DFT results

ZnO [P6_3mc, no. 186], (0001) lamella of four cubic-stacked layers, both interfaces combined, period 52 Å
functional: TASK on r2SCAN geometries
remark: not checked against measurements
calculated band gap of the unfaulted crystal: 2.234 eV

InP [F-43m], shifted antiphase boundary on (110), after sliding sideways from the ideal structure, repeated every 30 Å
functional: r2SCAN
remark: not checked against measurements
calculated band gap of the unfaulted crystal: 1.030 eV

BN [F-43m, no. 216], (111) nanotwin three interplanar spacings thick, both interfaces combined, period 50 Å
functional: HSE06 on r2SCAN geometries
remark: not checked against measurements
calculated band gap of the unfaulted crystal: 5.789 eV

CdTe [F-43m, no. 216], (111) ISF, biaxially stretched by 2% in the plane, recurring with a period of 52 Å
functional: HSE06 on r2SCAN geometries
remark: not checked against measurements
calculated band gap of the unfaulted crystal: 1.320 eV

BeTe [F-43m, no. 216], (111) extrinsic stacking fault, with a periodicity of 52 Å
functional: TASK on r2SCAN geometries
remark: not checked against measurements
calculated band gap of the unfaulted crystal: 3.165 eV

GaP [F-43m, no. 216], (110) antiphase boundary, laterally translated relative to the ideal structure, repeat distance of 29 Å
functional: r2SCAN
remark: not checked against measurements
calculated band gap of the unfaulted crystal: 1.848 eV

GaSb [F-43m, no. 216], (111) extrinsic stacking fault, with a periodicity of 57 Å
functional: HSE06 on r2SCAN geometries
calculated band gap of the unfaulted crystal: 0.764 eV

SiC [F-43m, no. 216], (111) ISF, with a periodicity of 50 Å
functional: HSE06 on r2SCAN geometries
calculated band gap of the unfaulted crystal: 2.226 eV